DFT results

CsRb2InBr4 (P2/m), +3.6% uniaxial strain along [010] by DFT-r2SCAN → cell parameter a 8.416 Å, unit cell dimension b 5.098 Å, c-axis length 8.453 Å, mass density 3.612 g/cm³, mean distance to the closest neighbouring atom 3.433 Å, min. Rb–1NN distance 3.393 Å
Pd2Sn2Se5S (Cm, No. 8) by DFT (LDA) (remark: doubtful: it includes the strain energy of another functional's geometry) → alloy formation enthalpy from the C2/m parent compounds PdSnSe3 and PdSnS3 -1.419 meV/atom
GaAl2PAs2 (Imm2) by SCAN → calculated Eg 1.76 eV
LaY2Ga (P4/mmm, No. 123) by DFT-PBEsol → volume per atom 27.3 Å³/atom
BaSrMoWO8 (I-4m2, No. 119) by DFT-r2SCAN → εs 7.1
Zr2InN MAX phase, uniaxial strain ε = +1.5% along [0001] by BEEF-vdW → near-Fermi-level density of states (DOS, window half-width ≈ 0.2 eV) 0.418 states/eV per atom, strain-induced change in total energy 1.886 meV/atom, uniaxial stress σ (positive in tension) 2.466 GPa
TaPtCuZn (F-43m, No. 216) by DFT-r2SCAN → near-Fermi-level density of states (DOS, window half-width ≈ 0.2 eV) 0.306 states/eV per atom, average Fermi velocity 3.069 10⁵ m/s, directionally averaged resistivity–mean free path product 37.23 10⁻¹⁶ Ω m²
AgSnGaF6 (P3, No. 143), (0001) biaxial strain, ε∥ = +3%, ε⊥ = 0 by DFT-r2SCAN → lowest zone-centre optic mode frequency (negative when imaginary) 69.42 1/cm, one-third of the trace of the high-frequency dielectric tensor 2.888, static refractive index n(0) averaged over directions 1.700, signed birefringence (nε − nω) -0.093
SbAsO4 (I41/a, No. 88) by DFT (LDA) (remark: doubtful: it includes the strain energy of another functional's geometry) → ΔEf -1.46 eV atom⁻¹
Na2AsPS4 (P1, No. 1), uniaxial strain ε = +1% along [001] by DFT-r2SCAN → calculated minimum direct band gap 1.805 eV
ε-nickel nitride, +1.2% biaxial strain parallel to (10-10) by DFT-r2SCAN (remark: without LO-TO splitting) → highest phonon wavenumber at q = 0 (without LO–TO splitting) 622 1/cm
WH (P63/mmc), -4.5% biaxial strain in the (0001) plane by DFT-PBEsol → volume per atom 8.2 Å³/atom
VRuCoPt (P-1, No. 2) by r²SCAN+rVV10 → near-Fermi-level density of states (DOS, window half-width ≈ 0.4 eV) 0.729 states/eV per atom
L12 PtNi3 (Pm-3m, No. 221), -2% biaxial strain parallel to (110) by DFT-PBEsol (remark: without LO-TO splitting) → highest phonon wavenumber at q = 0 (without LO–TO splitting) 290 1/cm
CaMgZn (I4mm), on the lattice of CaMgCu by DFT-r2SCAN → near-Fermi-level density of states (DOS, window half-width ≈ 0.2 eV) 0.448 states/eV per atom, average Fermi velocity 6.929 10⁵ m/s, orientationally averaged unscreened plasma frequency 5.877 eV, intraband plasma frequency ωp (E ∥ ab) 5.912 eV, Drude plasma frequency for light polarized along c 5.805 eV, directionally averaged resistivity–mean free path product 12.43 10⁻¹⁶ Ω m²
Mn3Al (Fm-3m, No. 225) by DFT-r2SCAN (remark: not the ground state; doubtful; without LO-TO splitting) → highest phonon wavenumber at q = 0 (without LO–TO splitting) 350 1/cm
SrLaAg2Pb2 (P-3m1, No. 164) by DFT-PBEsol → ΔEf -0.46 eV atom⁻¹
Mg2RuCd (Imm2) by DFT-PBEsol → ν (Hill average) 0.318, polycrystalline longitudinal elastic wave velocity vl 4.630 km/s, speed of sound (shear waves, polycrystal) 2.392 km/s, Debye temperature derived from elastic moduli 310.5 K
LiFeI4 (I-4) by PET-OMat-S (machine-learned potential) (remark: not the ground state; without LO-TO splitting) → highest phonon wavenumber at q = 0 (without LO–TO splitting) 253 1/cm
Y2Sc2Si2N (I4/mmm, No. 139) by HISS → volume per atom 19.6 Å³/atom
AgAuIn4 (P4/mmm, No. 123) by PET-OMat-S (machine-learned potential) → lowest zone-centre optic mode frequency (negative when imaginary) 51.41 1/cm
La2RhZnC (P4/mmm, No. 123) by vdW-DF2 → near-Fermi-level density of states (DOS, window half-width ≈ 0.2 eV) 0.742 states/eV per atom
RhPdZnAl (P4mm, No. 99) by MACE-MPA-0 (machine-learned potential) (remark: without LO-TO splitting) → highest phonon wavenumber at q = 0 (without LO–TO splitting) 294 1/cm
MgMoPt6 (P4/mmm, No. 123) by PET-OMAD-S (machine-learned potential) → ΔEf -0.45 eV atom⁻¹
rock salt titanium monocarbide, uniaxial strain ε = -1.5% along [001] by PET-MAD-S 1.6 (machine-learned potential) → strain-induced change in total energy 3.422 meV/atom, uniaxial stress σ (positive in tension) -7.247 GPa
PdCuNiSn2 (P3m1, No. 156) by DFT-r2SCAN (remark: without LO-TO splitting) → highest phonon wavenumber at q = 0 (without LO–TO splitting) 222 1/cm
Cs2HgBr (Cmcm, No. 63) by BEEF-vdW (remark: doubtful) → near-Fermi-level density of states (DOS, window half-width ≈ 0.2 eV) 0.545 states/eV per atom
Sn2SiS2Se4 (P3m1) by DFT (LDA) (remark: doubtful: it includes the strain energy of another functional's geometry) → ΔEf -0.35 eV atom⁻¹
tetragonal hafnia, -1.5% biaxial strain parallel to (110) by DFT-PBEsol → lowest zone-centre optic mode frequency (negative when imaginary) 106.0 1/cm, isotropic average of the lattice thermal conductivity tensor at 300 K 6.715 W m-1 K-1, κ_lat ⊥ c at 300 K 7.308 W m-1 K-1, c-axis component of the lattice thermal conductivity tensor at 300 K 5.530 W m-1 K-1, mean κ_lat of the monoisotopic crystal at T = 300 K 6.723 W m-1 K-1 [experimental value: unstrained HfO2 (monoclinic, P21/c): thermal conductivity 1.14 W/(m K); unstrained HfO2 (phase not stated): thermal conductivity 1.73 W/(m K) (ceramic, density 9.0 g/cm3), thermal conductivity 1.14 W/(m K) (298 to 698 K)]
In3AlP2As2 (Pmm2) by DFT-PBEsol → ΔEf -0.26 eV atom⁻¹
Al3NAs2 (I-4m2, No. 119) by LAK → volume per atom 18.2 Å³/atom
NbMo2C2N (Amm2, No. 38) by DFT (LDA) → volume per atom 10.3 Å³/atom